First-principles data

## pseudocubic CdIn2Se4, (110) slab
r2SCAN+rVV10 results
surface energy γ: 0.63 J/m²

## Ag2In2GeS6 (Cc), (110) slab
r2SCAN+rVV10 results
surface energy γ: 0.44 J/m²

## CaLaCoNbO6 (Pc), (011) slab
DFT-r2SCAN results
remark: may be polar
surface energy γ: 1.18 J/m²

## GdNiSi3 (Cmmm), (131) slab
r2SCAN+rVV10 results
surface energy γ: 1.60 J/m²

## CuHgInTe3 (Cm), (31-2) slab
r2SCAN+rVV10 results
surface energy γ: 0.41 J/m²

## HfMoAl (Amm2), (100) slab
DFT-r2SCAN results
surface energy γ: 2.11 J/m²

## LiNbO3-type MgTiO3 (R3c), (10-14) surface
DFT-r2SCAN results
remark: may be polar
surface energy γ: 2.62 J/m²

## CdBeSe2 (Pna21), (100) surface
r2SCAN+rVV10 results
surface energy γ: 0.51 J/m²

## CuGa3As2Te2 (P-4m2), (114) slab
DFT-r2SCAN results
surface energy γ: 0.51 J/m²

## ZnAl (R-3m), (10-14) slab
r2SCAN+D4 results
surface energy γ: 0.87 J/m²

## Sc2Mn3Al (C2), (001) surface
DFT-r2SCAN results
surface energy γ: 1.74 J/m²

## Mg4SiS6 (Cc), (201) slab
DFT-r2SCAN results
surface energy γ: 0.54 J/m²

## Ag2CdZn3Ga2Se8 (P1), (011) slab
DFT-r2SCAN results
surface energy γ: 0.28 J/m²

## BaCaF4 (Cmc21), (061) surface
r2SCAN+rVV10 results
surface energy γ: 0.59 J/m²

## Mn3Co4Ga (I4/mmm), (001) slab
DFT-r2SCAN results
surface energy γ: 1.98 J/m²

## Mg3WN4 (Pmn21), (230) slab
DFT-r2SCAN results
surface energy γ: 1.33 J/m²

## YMgPd (P-62m), (21-30) slab
DFT-r2SCAN results
surface energy γ: 1.14 J/m²

## AgCuHgSiTe4 (I-4), (101) slab
DFT-r2SCAN results
surface energy γ: 0.29 J/m²

## Bi6MoO12 (R-3), (11-20) slab
DFT-r2SCAN results
surface energy γ: 0.29 J/m²

## Mg2CdZnO4 (I-42m), (110) slab
DFT-r2SCAN results
surface energy γ: 1.27 J/m²

## Zr4AlC3 (P63/mmc), (10-10) slab
DFT-r2SCAN results
surface energy γ: 1.91 J/m²

## CaIn2Bi (P4/mmm), (110) slab
r2SCAN+rVV10 results
surface energy γ: 0.67 J/m²

## Ti4GeC3 (P63/mmc), (10-10) slab
DFT-r2SCAN results
surface energy γ: 2.04 J/m²

## kyawthuite (BiSbO4), (100) slab
DFT-r2SCAN results
surface energy γ: 0.74 J/m²

## Sc4O4SeS2 (Pc), (100) surface
DFT-r2SCAN results
surface energy γ: 0.72 J/m²

## Mg5Ru (C2/m), (20-1) slab
DFT-r2SCAN results
surface energy γ: 0.87 J/m²

## NdCu4Be (P-6m2), (10-11) slab
DFT-r2SCAN results
surface energy γ: 1.46 J/m²

## Ba2Bi (I4/mmm), (112) surface
r2SCAN+rVV10 results
surface energy γ: 0.51 J/m²

## TiTaN (P3m1), (01-11) slab
DFT-r2SCAN results
surface energy γ: 2.24 J/m²

## chalcopyrite CuInTe2, (101) slab
r2SCAN+rVV10 results
surface energy γ: 0.53 J/m²

## TiV3Ga2C2 (P3m1), (10-11) surface
DFT-r2SCAN results
surface energy γ: 2.28 J/m²

## Co2Si3 (Pcca), (110) slab, no spin
DFT-r2SCAN results
remark: perhaps lowered by a distortion
surface energy γ: 1.24 J/m²